With r²SCAN, we obtain for a vacancy–phosphorus defect pair (VSi–PSi) in α-quartz SiO2 (P3221) (charge -3) a Bader charge of one O atom 4.7 Å from the defect center (higher value of the 2 types at that distance) of -1.55 e, a Bader partial charge q on one oxygen atom lying 4.9 Å from the defect center of -1.59 e, a Bader partial charge q on one oxygen atom lying 5.0 Å from the defect center of -1.59 e, a Bader partial charge q on one oxygen atom lying 5.4 Å from the defect center of -1.59 e, a Bader partial charge q on one silicon atom lying 5.9 Å from the defect center of 3.18 e and a Bader partial charge q on one oxygen atom lying 6.0 Å from the defect center of -1.60 e.